## InGaZnO4 in the amorphous phase, Zn atom (neighbours O at 2.00, 2.12, 2.14 and 2.15 Å; H at 1.72 Å; nearest metal In at 3.07 Å; 1.72 Å from the defect) at an O vacancy holding two H (charge +2; as one H on metal and a hydroxyl; the missing O was bonded to 2 Ga and 1 Zn; nearest metals Ga at 2.0 Å, Zn at 2.1 Å, Ga at 2.5 Å, Ga at 3.1 Å and In at 3.4 Å)
r2SCAN ΔSCF results
remark: not checked against measurements; a learned potential made the glass; without the cell's charged background, about 0.2 eV higher per unit of positive charge
core-level Zn 2p binding-energy shift (relative to its element's mean in the defect-free film): 0.15 eV